DFT (r2SCAN) gives the (11-22) facet of LaTiTaO6 [P-31m] a surface energy per unit area of 0.98 J m⁻².
DFT (r2SCAN) gives the (100) facet of VO2(B) a surface energy per unit area of 0.82 J m⁻².
DFT (r2SCAN) predicts that the (110) facet of Co16Si7BP8 [P1] (NSP calculation) has a surface energy per unit area of 2.15 J m⁻².
DFT (r2SCAN) predicts that the (001) facet of Zr6Ni7Sn6 [P-4m2] (NSP calculation) has a surface energy per unit area of 1.75 J m⁻².